First-principles data

| compound | symmetry | system | functional | remark | electron effective mass [m0] |
|---|---|---|---|---|---|
| ordered ZnSn0.5Ge0.5O3 | R3, No. 146 | - | GGA-PBE | - | 0.19 |
| ordered YSc1.5In1.5N4 | Cmm2, No. 35 | - | LDA | - | 0.25 |
| ordered Al0.5Ga0.5Sb0.25As0.75 | Cmm2, No. 35 | - | r²SCAN | - | 0.10 |
| Bi2SSeTe | - | atomically thin sheet | r²SCAN | - | 0.13 |
| InAlN2 | Cm | - | r²SCAN | - | 0.19 |
| ZrSSe | P3m1 | sheet, 3 layers | r2SCAN+D3(BJ) | - | 0.49 |
| TiSiO4 | Cmmm, No. 65 | - | GGA-PBEsol | - | 0.81 |
| MnSb2F12 | P-1 | sheet, 1 layer | r2SCAN+rVV10 | - | 0.79 |
| NaLiTaNbO6 | R3 | - | GGA-PBE | - | 1.19 |
| FeOCl-type ZrNBr | - | atomically thin sheet, 1L nanosheet | LDA | - | 0.28 |
| Pb6S5Se | C2/m, No. 12 | - | GGA-PBE | doubtful | 0.15 |
| ordered Mg0.2Zn0.8S0.2Se0.8 | R3m, No. 160 | - | r²SCAN | - | 0.16 |
| HfNCl | Pmmn | sheet, 2 layers | optB88-vdW | - | 0.37 |
| WMoTe4 | Pmma | sheet, 3 layers | rev-vdW-DF2 | doubtful | 0.56 |
| ordered W0.5Mo0.5SSe | Cm, No. 8 | - | optB88-vdW | - | 0.59 |
| CrMoO6 | Pm, No. 6 | - | PBE+U | doubtful | 3.45 |
| ordered Sn0.5Si0.5O2 | C2, No. 5 | - | PW91 | - | 0.63 |
| Ba2Sr3Ta2Nb2O15 | P3m1, No. 156 | - | vdW-DF | - | 0.80 |
| Mg4Zn2S3Te3 | Cm, No. 8 | - | r²SCAN | - | 0.25 |
| Al2GaAs3 | Cmc2_1, No. 36 | - | LDA | - | 0.29 |
| Na4BrF3 | Pm-3m, No. 221 | - | r²SCAN | - | 0.49 |
| ordered GaTe0.25Se0.25S0.5 | Cm, No. 8 | - | MS2 | doubtful | 0.41 |
| alpha-GeSe | Pnma | - | GGA-PBE | - | 0.21 |
| Pb4Ga2NbVO12 | I4/mmm, No. 139 | - | optB86b-vdW | doubtful: the gap is so narrow that the bands may be inverted | 0.45 |
| ordered Sc0.5In2.5YN4 | Pm, No. 6 | - | r²SCAN | - | 0.15 |
| AlInGaAs3 | Cc, No. 9 | - | GGA-PBE | - | 0.02 |
| ScInGa2O6 | R3, No. 146 | - | LDA | - | 0.31 |
| In4TeSeS2 | Pm | sheet, 1 layer | rev-vdW-DF2 | - | 0.20 |
| KLiBiNbO6 | R3, No. 146 | - | GGA-PBE | - | 0.47 |
| TaAsO5 | P4/nmm, No. 129 | - | r²SCAN | - | 0.84 |
| MnP2SnS6 | - | atomically thin sheet | LDA | doubtful | 3.89 |
| VCoSi | F-43m, No. 216 | - | GGA-PBEsol | - | 0.35 |